We ran DFT (r2SCAN) on BaAu2InGe (P4/nmm, tetragonal) and found that its Fermi-level DOS including spin-orbit effects is 0.43 per eV per atom.
We ran DFT (r2SCAN) on Mg2Pd4InSb (R-3m, rhombohedral) and found that its Fermi-level DOS including spin-orbit effects is 0.33 per eV per atom.